Simulation summary

1. amorphous InGaZnO4 (cooled at 3 K/ps), O atom (bonded to 2 In and 2 Zn at 1.94 to 2.20 Å), defect-free, quenched sample 2: HSE06 on r2SCAN geometries (remark: such values missed their lab check; a learned potential made the glass) C_Q(¹⁷O) -2.85 MHz